Calculated properties

According to PBE0-D3(BJ)//ωB97X-D3(BJ), e + TaHF<sub>2</sub> → H + TaF<sub>2</sub>+ + 2e (dissociative ionization, gas phase) (remark: not checked against measurements; a ground state's spin is unsure) has a thermodynamic threshold energy at 0 K of 11.16 eV.

According to ωB97M-V//ωB97X-D3(BJ), the gas-phase dissociative ionization e⁻ + ZnMe(hfac) → Zn(hfac)⁺ + CH3 + 2 e⁻ (hfac: hexafluoroacetylacetonato) (remark: not checked against measurements) has a thermodynamic threshold energy at 0 K of 11.02 eV.

At the CCSD(T)//ωB97X-D3(BJ) level, I⁻ production by DEA to gas-phase CHI with CH as the neutral fragment (remark: not checked against measurements; a ground state's spin is unsure; spin-contaminated) shows a thermodynamic threshold energy at 0 K of -0.31 eV.

At the r2SCAN-D4//ωB97X-D3(BJ) level, the gas-phase ion-pair formation e⁻ + IrCp(CO)(SMe2) → IrCp(SMe2)⁻ + CO⁺ + e⁻ (remark: not checked against measurements) shows a thermodynamic threshold energy at 0 K of 16.32 eV.